When NiCr2SnO6 in R3 is calculated with MACE-MPA-0 (machine-learned potential), the lowest optical phonon frequency at Γ (imaginary shown as negative) is 166.9 cm^-1.
When BaPdSe₂O₆ in No. 15 is calculated with AM05, the ΔH_f is -1.2 eV/atom.
We ran DFT (r2SCAN) on Zn₆Se₅O in No. 6 (with the lattice vectors of Zn₆S₅O) and found that its average nearest-neighbor distance is 2.200 Å and its mean Se-site bond distance (CN = 4) is 2.342 Å.
When Mg3Zr2 in R-3m (+3% biaxial strain in the (0001) plane) is calculated with DFT-PBEsol (remark: without LO-TO splitting), the highest phonon wavenumber at q = 0 (without LO–TO splitting) is 243 cm^-1.